First-principles data

tetragonal Ni4Zn3Ge [I4/mmm, tetragonal] by MACE-MPA-0 (machine-learned potential) → C44 89.67 GPa, ν_H 0.341, polycrystalline longitudinal elastic wave velocity v_l 4.998 km/s, aggregate shear-wave velocity V_S 2.455 km/s, elastic Debye temperature θ_D 356.8 K
cubic Sn3CdS4 [Pm-3m, cubic] by DFT-r2SCAN → formation energy from the elements -0.45 eV atom⁻¹
orthorhombic Ba2CuF6 [Cmce, orthorhombic] by r²SCAN+D3(BJ)-ATM → maximum spin magnetic moment on a single atom 0.768 Bohr magnetons
rhombohedral Cd6HgS3Te4 [R3m, rhombohedral], neutral Cd-site vacancy (site 1 of 6), calculated in a cell of 42 atoms by r²SCAN0 (remark: doubtful: the step to a band edge, which was taken from another method's bands, may not hold here) → computed energy gap between occupied and unoccupied states 0.000 eV
cubic TiIrZnGa(1 1 0) surface [F-43m, cubic], d_slab = 6.5 Å by DFT-r2SCAN → surface energy per unit area 1.56 J m-2
orthorhombic CsRbLi2Br4 [Imm2, orthorhombic] by DFT-r2SCAN → compression modulus 16 GPa
rhombohedral MgZn4S4Te(11-20) surface [R3m, rhombohedral], d_slab = 5.9 Å by DFT-r2SCAN → VBM depth below vacuum 5.85 eV
trigonal HfTa3Nb2N6 [P3m1, trigonal], neutral N interstitial, 48-atom supercell, elemental reference states by BEEF-vdW (remark: doubtful: it includes the strain energy of another functional's geometry) → ΔE_f 4.54 eV
tetragonal RhPdGa [I4mm, tetragonal], neutral Pd-on-Ga antisite defect, 27-atom supercell, elemental reference states by DFT-PBEsol → ΔE_f 1.77 eV
Mg2NiO4 [Imma], Au substituting for Ni, 1 in 8 by DFT-r2SCAN → total spin magnetic moment of the cell 1 Bohr magnetons, maximum spin magnetic moment on a single atom 0.520 Bohr magnetons
monoclinic CuCdAlS3 [Cm, monoclinic], neutral Cd-site vacancy, calculated in a cell of 36 atoms by DFT-r2SCAN (remark: doubtful: the moment doesn't fit the electron count, so bands are partly filled on this k-mesh) → total spin magnetic moment of the cell 1.635 Bohr magnetons, maximum spin magnetic moment on a single atom 0.181 Bohr magnetons
monoclinic CsBC2F8(0 1 0) surface [P21/m, monoclinic], d_slab = 3.8 Å by DFT-PBEsol → computed E_gap 5.67 eV
monoclinic TaSe4 [C2/c, monoclinic], neutral interstitial Ar atom, calculated in a cell of 30 atoms by r²SCAN+SOC → N(E) within ~0.4 eV of E_F 0.230 states/eV per atom
rhombohedral La3BiO [R-3m, rhombohedral], B substituting for O, substituted fraction x = 1/7 by DFT-HSE06 (remark: doubtful: it includes the strain energy of another functional's geometry) → ΔE_sub 5.26 eV
monoclinic MgCdZnTe3(0 1 0) surface [Cm, monoclinic], d_slab = 6.7 Å by DFT-PBEsol → computed E_gap 1.78 eV
orthorhombic Pd5Cu3 [Cmmm, orthorhombic], Au substituting for Cu (next to 2 Cu and 10 Pd), substituted fraction x = 1/12 by r²SCAN+SOC → N(E) within ~0.4 eV of E_F 0.876 states/eV per atom
monoclinic NaAg2Bi3ZrS8 [C2/m, monoclinic] by DFT-PBEsol → hole effective mass (harmonic mean over directions) 0.217 m_e, mixing energy relative to Ag3Bi3ZrS8 and Na3Bi3ZrS8 in the R-3m structure 7.443 meV atom⁻¹
tetragonal Sr2Au4AlSn3 [P-4m2, tetragonal], neutral Au-site vacancy (site 2 of 3), 30-atom supercell, elemental reference states by DFT-r2SCAN → ΔE_f 0.93 eV
Li2SrSnSe4 [I-42m], neutral Sr-on-Li antisite, 32-atom cell by DFT-r2SCAN → mean outward displacement of first-shell atoms from the defect site 0.172 Å, maximum host-atom displacement 0.459 Å
monoclinic SnTeS4 [P2/m, monoclinic], atomically thin sheet, 2 layers thick by HSE06+D3 → computed E_g (direct) 1.651 eV
B4As3P [P-43m] by RPA@r²SCAN → formation energy from the elements -0.23 eV atom⁻¹
rhombohedral BaMgAgGa [R3m, rhombohedral], neutral Ag-site vacancy, 32-atom supercell, elemental reference states by DFT-PBEsol → ΔE_f 0.66 eV
TaRh2Zn [I4/mmm], (100) surface, 6.1 Å film by DFT-HSE06 (remark: doubtful: it includes the strain energy of another functional's geometry) → surface energy per unit area 2.59 J m-2
Zr3TiSeTe7 [P3m1], neutral Ti-on-Te antisite (site 2 of 7), 36-atom cell, from the pure elements by GAM (remark: doubtful: it includes the strain energy of another functional's geometry) → ΔE_f 3.41 eV